Formula	Symmetry	Method	Result
magnesium zinc aluminum oxide (MgZnAl4O8)	F-43m	DFT (PBEsol)	calculated largest E_g near the Fermi energy 4.419 eV; calculated gap between the highest occupied and lowest unoccupied levels 4.419 eV
InGaSbBi	R3m	DFT (PBEsol)	a-axis length 4.527 angstrom; lattice parameter c 22.43 angstrom; mass density 6.449 g/cm³; mean nearest-neighbour (NN) spacing 2.755 angstrom; shortest interatomic distance 2.729 angstrom